compound	space group	case	theory	remark	solution energy of Rh relative to bulk Rh and bulk Al [eV]
ruthenium monoaluminide (RuAl)	Pm-3m	Rh at the Al position	PBEsol on r²SCAN geometries	not checked against measurements	2.20